crystal & space group & method & result \\
\hline
Cr$_{5}$C$_{2}$ & C2/c & r2SCAN+SOC & magnetic anisotropy constant 0.049 MJ/m³; magnetic anisotropy energy 0.0042 meV per magnetic atom \\
Ti$_{3}$CoPt$_{2}$ & P4/mmm & r2SCAN+SOC & magnetic anisotropy constant -0.87 MJ/m³; magnetic anisotropy energy -0.24 meV per magnetic atom \\
CrSn2 & Fddd & r2SCAN+SOC & magnetic anisotropy constant 0.74 MJ/m³; magnetic anisotropy energy 0.30 meV per magnetic atom \\
half-Heusler GdPdBi & - & r2SCAN+SOC & magnetic anisotropy constant -0.71 MJ/m³; magnetic anisotropy energy -0.33 meV per magnetic atom \\
CrMnFeGa & I-4m2 & r2SCAN+SOC & magnetic anisotropy constant 1.52 MJ/m³; magnetic anisotropy energy 0.17 meV per magnetic atom; magnetic anisotropy field 7.9 T; magnetic hardness parameter 2.86; bound on the energy product 46 kJ/m³ \\
Zr$_{2}$CoAl$_{3}$ & P6$_{3}$/mmc & r2SCAN+SOC & magnetic anisotropy constant 0.067 MJ/m³; magnetic anisotropy energy 0.042 meV per magnetic atom; magnetic anisotropy field 0.56 T \\
MoMnPt$_{6}$ & P4/mmm & r2SCAN+SOC & magnetic anisotropy constant 0.65 MJ/m³; magnetic anisotropy energy 0.50 meV per magnetic atom; magnetic anisotropy field 2.9 T; magnetic hardness parameter 1.62; bound on the energy product 62 kJ/m³ \\
Mo$_{2}$Fe$_{3}$Ni & P6$_{3}$/mmc & r2SCAN+SOC & magnetic anisotropy constant 1.33 MJ/m³; magnetic anisotropy energy 0.21 meV per magnetic atom \\
TcCl$_{3}$ & C2/m & r2SCAN+SOC & magnetic anisotropy constant 0.21 MJ/m³; magnetic anisotropy energy 0.11 meV per magnetic atom \\
Sc$_{2}$Co$_{3}$Zn & P6$_{3}$/mmc & r2SCAN+SOC & magnetic anisotropy constant 0.14 MJ/m³; magnetic anisotropy energy 0.025 meV per magnetic atom; magnetic anisotropy field 0.70 T; magnetic hardness parameter 0.85; bound on the energy product 47 kJ/m³ \\
CaCoZn3 & Cmcm & r2SCAN+SOC & magnetic anisotropy constant 0.14 MJ/m³; magnetic anisotropy energy 0.073 meV per magnetic atom \\
La$_{2}$Co$_{2}$Ga & P4/mbm & r2SCAN+SOC & magnetic anisotropy constant 0.30 MJ/m³; magnetic anisotropy energy 0.10 meV per magnetic atom \\
Mn$_{2}$Ni$_{5}$Ge & Pbam & r2SCAN+SOC & magnetic anisotropy constant 0.21 MJ/m³; magnetic anisotropy energy 0.017 meV per magnetic atom; magnetic anisotropy field 0.41 T; magnetic hardness parameter 0.40; bound on the energy product 287 kJ/m³ \\
V$_{4}$FeRu$_{3}$ & Pmmm & r2SCAN+SOC & magnetic anisotropy constant 0.21 MJ/m³; magnetic anisotropy energy 0.035 meV per magnetic atom \\
Co$_{3}$Ga & Immm & r2SCAN+SOC & magnetic anisotropy constant 0.78 MJ/m³; magnetic anisotropy energy 0.074 meV per magnetic atom; magnetic anisotropy field 1.5 T; magnetic hardness parameter 0.76; bound on the energy product 337 kJ/m³ \\
MoPt9In2 & P4/mmm & r2SCAN+SOC & magnetic anisotropy constant 0.37 MJ/m³; magnetic anisotropy energy 0.44 meV per magnetic atom \\